Computed values

Within LAK on r2SCAN geometries, O-site-doped In2O3 (Ia-3) with [Se]/([Se] + [O]) = 1.04% (4.8×10²⁰ cm⁻³) (neutral dopants in a periodic supercell, undoped r2SCAN lattice parameters, without SOC) (remark: not checked against measurements) is found to have a calculated mean Se p-like gap-state energy above the VB edge of 0.67 eV, a calculated Se p gap-state band bottom, measured from the valence-band maximum of 0.66 eV, a calculated top of the Se p level in the gap, above the valence band edge of 0.69 eV, a fractional occupation of the Se p impurity level within the gap of 100 % and a Se character of the Se p-like in-gap state of 29 %.